Computed values

formula & space group & case & functional & remark & result \\
\hline
a-InGaZnO4 at a low density of 4.75 g/cm³ & - & defect-free quenched configuration #1 & HSE06 ΔSCF on r2SCAN geometries & such values missed their lab check; a learned potential made the glass & avg. O 1s − In 3d BE separation shift (sample minus In2O3 crystal) 0.02 eV; average O 1s − Ga 2p core-level binding energy difference minus that of crystalline β-Ga2O3 -0.27 eV; avg. O 1s − Zn 2p BE separation shift (sample minus ZnO crystal) -0.37 eV \\
α-cristobalite SiO2 (101) with silanol number α_OH = 4.9 nm⁻² (single silanols) & - & surface O atom (bonded to Si, and to Zr of the adsorbate; 0.3 Å below the adsorbate-free surface's top heavy atom) beside reacted Zr(NMe2)4 (turned into C8H26N4Zr (with H2 from the slab, on O)), θ = 0.61 nm⁻² & r2SCAN ΔSCF on r2SCAN+rVV10 geometries & its lab check passed, but had no case like this; other products may be lower & E_B(O 1s) (adsorbate-free surface E_vac = 0, calibrated to one experimental line) 536.31 eV; XPS chemical shift of O 1s from the substrate component -1.66 eV; O 1s BE shift from the substrate line (initial-state part only) -0.82 eV; relaxation contribution to the O 1s chemical shift with respect to the substrate peak -0.84 eV \\
monoclinic HfO2 & P21/c & interstitial Ti, net spin 1 μB at charge +3 and 0 μB at charge +2 & HISS & the spin is unsure; a lower electronic state was found; such values missed their lab check & ΔE_rel at q = +3, initial geometry q = +2 1.04 eV; mean number of phonons emitted (Huang–Rhys factor) on relaxing in charge state +3 from the charge +2 geometry 29; effective harmonic phonon energy of the q = +3 potential energy curve in the +3/+2 configuration coordinate diagram 29 meV; ΔE_rel at q = +2, initial geometry q = +3 1.08 eV; mean number of phonons emitted (Huang–Rhys factor) on relaxing in charge state +2 from the charge +3 geometry 31; effective harmonic phonon energy of the q = +2 potential energy curve in the +3/+2 configuration coordinate diagram 29 meV \\
pristine (010) facet of Pnma NiSi (smallest lattice constant b) & - & surface Ni atom (bonded to H and 4 Si, and to Si of the adsorbate; 0.1 Å below the adsorbate-free surface's top heavy atom) beside reacted SiH2 (split into SiH (on Ni and Si) and H (on Ni)), θ = 0.89 nm⁻² & PBEsol ΔSCF on r2SCAN+rVV10 geometries & its lab check passed, but had no case like this; the thin slab distorts; the surface is metastable, as it has a lower form; its calibration, in a metal, may not carry over; other products may be lower & BE(Ni 2p3/2) relative to the Fermi edge with single-line experimental calibration 853.00 eV \\
clean (0001) face of Al2O3 in the alpha phase & - & Si atom (bonded to 3 Cl and Si; one of 2 alike) of intact adsorbed Si2Cl6, θ = 0.73 nm⁻² & r2SCAN ΔSCF on r2SCAN+rVV10 geometries & not checked against measurements; at best metastable, as a reacted form is lower & ΔE_B(Si 2p3/2) relative to Si coordinated by 3 Cl and one Si in Si2Cl6 gas 0.00 eV; Si 2p3/2 chemical shift in the initial-state approximation, referenced to silicon bonded to 3 Cl and one Si in the free Si2Cl6 molecule 0.92 eV; core-hole screening contribution to the Si 2p3/2 binding energy shift with respect to Si bound to 3 Cl and another Si in gaseous Si2Cl6 -0.92 eV \\
diamond cubic Si & Fd-3m & Ge on Si's site next to interstitial N, charge 0, spin 1/2, about Cs symmetry, nucleus: Si with 4 Si at 2.37 to 2.46 Å, 3.31 Å from the atom with the most spin & PBEsol on HSE06 geometries & the isotropic part lacks core polarization & Fermi-contact hyperfine coupling a for silicon-29 -71.7 MHz; ²⁹Si anisotropic hyperfine parameter b (with A∥ = a + 2b) 1.74 MHz \\
amorphous In-Ga-Zn oxide (In:Ga:Zn = 2:1:2) & - & Zn atom (bonded to 5 O; 3.02 Å from the defect) at interstitial H (charge -1; as a hydroxyl; nearest metals Zn at 2.4 Å, Ga at 2.5 Å, Ga at 2.6 Å, In at 2.8 Å and Ga at 2.8 Å) & HSE06 on r2SCAN geometries & such values missed their lab check; a learned potential made the glass; the structure isn't a minimum in HSE06; it may ionize in a larger cell; metals trap two of the electrons, and in HSE06 such forms are almost never as stable as charge +1; includes a lasting rearrangement of the glass & ⁶⁷Zn quadrupole coupling constant (C_Q) -18.1 MHz \\
reaction Ru(CH2CHCHCH2)(PhEt)* → Ru(PhEt)* + CH2CHCHCH2* on Ru(0001) precovered with 7.5 NH per nm² & - & 1.59 nm² cell, PhEt: ethylbenzene & harmonic transition-state theory on RPBE//rev-vdW-DF2 & a lower path may have been missed; only an estimate, as no saddle converged; may be too fast, as any rise to the separated fragments isn't counted; the reactant is unbound in this method, so this means little & base-10 logarithm of the forward reaction rate constant in s⁻¹ at 200 °C 7.1; base-10 logarithm of the forward reaction rate constant in s⁻¹ at 300 °C 8.7; base-10 logarithm of the forward reaction rate constant in s⁻¹ at 400 °C 9.8 \\
Σ97 (940)[001] symmetric tilt grain boundary in fcc Cu & - & - & DFT-PBEsol & the same calculation in r2SCAN missed its lab check & specific grain boundary energy 1.113 J/m^2 \\
an O vacancy near the interface of amorphous HfO2 on amorphous In2O3 & - & 0.5 Å into the amorphous In2O3 from interface 2, at a site bonded to 1 Hf + 2 In & DFT-HSE06 & one site in one model; one charge is only metastable; the glass itself may hold the carrier; this method missed its lab check & (+1/0) charge transition level above the VBM of amorphous In2O3 2.40 eV; depth of the (+1/0) defect level below the conduction band edge of amorphous In2O3 -0.36 eV; (+1/0) charge transition level above the VBM of amorphous HfO2 2.41 eV; depth of the (+1/0) defect level below the conduction band edge of amorphous HfO2 3.15 eV \\
SrNi3Ge2 & P63/mmc & - & PBEsol + Boltzmann transport & the same calculation in r2SCAN missed its lab check & ρ_a(295 K), phonon-limited 9.62 μΩ cm; ρ_c(295 K), phonon-limited 180 μΩ cm; directionally averaged electron-phonon resistivity at 295 K 14.1 μΩ cm \\
gas-phase reaction CH3NHCH2CH2N(CH3)CH3 → CH3NHCH2CH2NCH3 + CH3 & - & - & a collision-limit estimate on r2SCAN-D4//PBE0-D3(BJ) with Lindemann falloff & not checked against measurements & log10 of the upper limit to the rate constant in s⁻¹ at 300 °C in 100 Pa of N2 -5.6 \\